First-principles data

[r2SCAN+rVV10] Ru(0001) with one hcp-bound O atom per four top-layer Ru atoms (2×2 periodicity), surface Ru atom (bonded to O and 9 Ru, and to Cl of the adsorbate; 1.1 Å below the adsorbate-free surface's top heavy atom; one of 2 alike) beside reacted SnCl4 (split into Cl3Sn (on O and Ru) and Cl (on Ru)), coverage 0.99 per nm² (remark: other products may be lower): bond length Ru-O = 2.02 Å, shortest bond length Ru-Ru = 2.55 Å, longest bond length Ru-Ru = 2.86 Å, bond length Ru-Cl (to the adsorbate) = 2.51 Å